{"formula": "Sc3RhS6", "sg": "R3", "xc": "G0W0 with the Bethe-Salpeter equation (from r2SCAN)", "remark": "estimated for the indirect exciton, with the direct one at 1.79 eV", "theoretical Eg^opt (G0W0+BSE) [eV]": 1.73}